Computed values

ordered Sn₀.₅Ge₀.₅O₂ in No. 31, neutral Sn vacancy defect, 24-atom simulation cell / DFT (PBE) / mean outward NN displacement Δr around the defect: 0.080 Å / largest displacement magnitude among host-lattice atoms: 0.297 Å